{"compound": "the reaction CH3CH2OH* → CH3CHOH* + H* on Ir(111) precovered with 2.5 Me-amd per nm²", "system": "1.61 nm² cell, Me-amd: N,N'-dimethylacetamidinate", "method": "rev-vdW-DF2", "length of the breaking C-H bond in the transition state [Å]": 1.53, "ν‡ (magnitude of the imaginary frequency, fixed slab) [cm^-1]": 778, "net Bader charge of the adsorbate at the transition state [e]": -0.02, "ZPE correction to the forward barrier [eV]": -0.16}
{"compound": "surface reaction CH₃OH_ads → CH₂OH_ads + H_ads on Mo(321) with 6.3 × 10¹⁴ cm⁻² of preadsorbed I", "system": "surface cell area 1.11 nm²", "method": "rev-vdW-DF2", "remark": "the layer rearranges into a higher form than its reference, and a lower one may exist", "length of the breaking C-H bond in the transition state [Å]": 1.56, "ν‡ (magnitude of the imaginary frequency, fixed slab) [cm^-1]": 634, "net Bader charge of the adsorbate at the transition state [e]": -0.31, "ZPE correction to the forward barrier [eV]": -0.17}